First-principles data

amorphous In-Ga-Zn oxide (In:Ga:Zn = 1:3:6), O atom (bonded to 2 Ga and 1 Zn; 3.77 Å from the defect) at an O vacancy (charge +2; the missing O was bonded to 1 Ga and 3 Zn; nearest metals Zn at 2.3 Å, Zn at 2.5 Å, Zn at 2.6 Å, Ga at 2.8 Å and Zn at 3.2 Å) | r²SCAN (remark: not checked against measurements; a learned potential made the glass; includes a lasting rearrangement of the glass; without the cell's charged background, about 0.2 eV higher per unit of positive charge; with the core hole its sign may differ) | initial-state O 1s core-level binding energy shift relative to the O average in the defect-free film -0.01 eV | defect-induced initial-state shift in the O 1s binding energy of the same atom 0.14 eV